Calculated properties

CsTh2Sb3 (P-3m1, trigonal) was studied in HSE06, where its calculated VBM–CBM gap equals 0.60 eV.
Within r2SCAN+U, WSi2O6 (C2/c, monoclinic) is found to have a formation energy from the elements of -2.66 eV atom⁻¹.
Sr2TiGeO6 (P4/mmm, tetragonal) was studied in r2SCAN, where its formation energy from the elements equals -2.96 eV atom⁻¹.
The (11-20) facet of barium carbonate (BaCO3) (R3m, rhombohedral) was studied in r2SCAN+rVV10, where its E_vac − E_VBM equals 5.55 eV.
The H_i defect in FeNi2Rh3 (Cmmm, orthorhombic) was studied in r2SCAN (remark: in a cell of 12 atoms), where its binding energy for single-H insertion equals 0.06 eV and its relaxation volume of one H interstitial equals 2.6 Å3.
NaBa2(O2)3 (P42/mnm) was studied in r2SCAN, where its density equals 4.27 g/cc, its ΔE vs. competing phases equals 103 meV atom⁻¹, its cohesive energy equals 4.04 eV atom⁻¹ and its DOS at EF equals 0.23 per eV per atom.
Within r2SCAN+rVV10, (N2O)(SO2F2)3 (P1, triclinic) is found to have a mean atomic volume of 14.0 Å³/atom.
Ni3O4 (Cmmm) was studied in r2SCAN, where its calculated VBM–CBM gap equals 0.65 eV.
CsLi2NbS4 (Ama2, orthorhombic) was studied in HSE06, where its calculated VBM–CBM gap equals 3.39 eV.
Within r2SCAN, the Zr6RuO(11-1) surface (P-1, triclinic) is found to have an E_surf of 1.76 J/m².
Within r2SCAN, Sc2Si (I4/mcm, tetragonal) is found to have a formation energy from the elements of -0.60 eV atom⁻¹.
Within HSE06, LiMgCd2ZnAlS6 (P1, triclinic) is found to have a calculated VBM–CBM gap of 3.39 eV.
Within r2SCAN, the (100) surface of SnSiO3 (P21/c) is found to have an E_vac − E_VBM of 6.45 eV.
Within HSEsol, PrAg16Ga8Al7Se32 (P1, triclinic) is found to have a mean atomic volume of 24.5 Å³/atom.
Bi3VO7 (P-1) was studied in r2SCAN, where its density equals 7.63 g/cc, its ΔE vs. competing phases equals -18 meV atom⁻¹ and its cohesive energy equals 4.62 eV atom⁻¹.
Ge9Se16F4 (P1) was studied in r2SCAN+rVV10, where its formation energy from the elements equals -0.68 eV atom⁻¹.